Computed values

Crystal  Space group  Case  Theory  Remark  Result
HfWO5  I4mm  pressure: 6 GPa  GGA-PBE  -  volume change -4.543 %
In4PAs2Sb  Pm  -  PET-MAD-S 1.6 (machine-learned potential)  without LO-TO splitting  highest phonon wavenumber at q = 0 (without LO–TO splitting) 297 cm^-1
Ba2Sc4ZrTiO12  Pm  -  GGA-PBEsol  -  volume per atom 12 Å^3/atom
Cd4MnTe5  Imm2  -  MACE-MPA-0 (machine-learned potential)  -  lowest ω_opt(Γ) (< 0 if imaginary) 28.00 cm^-1